Simulation summary

r2SCAN predicts that Sn2Ra3O7 (I4/mmm, tetragonal) has a shear modulus of 59 GPa and a Young's modulus of 151 GPa.